Calculated properties

silicon dangling-bond defect with one germanium, one oxygen and one silicon neighbor close to the interface of SiO2 on Si0.5Ge0.5(001) strained to the silicon lattice constant, 0.7 Å into the Si0.5Ge0.5 from interface 2, total charge 0, reaction: Si• + H2 → Si-H + H
functional: r²SCAN+rVV10
remark: one path at one site in one model; the released atom ends up bonded, not free; the same calculation in HSE06 missed its lab check
E_IS − E(DB⁰) − E(H2, gas): 0.42 eV
saddle-point energy relative to the neutral dangling bond and H2 at infinite separation: 0.82 eV
reaction energy at infinite separation of reactants and products: 1.29 eV

interstitial molecular O2 in amorphous indium zinc oxide (In:Zn = 5:1), site next to a void, relaxing at q = 0 to triplet O2 with no O–metal bonds, Fermi level at the CBM, referenced to gas-phase O2
functional: DD-PBE0
remark: a learned potential made the glass; not checked against measurements, and a related check on crystals missed; without dispersion; one site in one model
ΔE_f (charge 0): 1.28 eV
ΔE_f (charge -2): -0.20 eV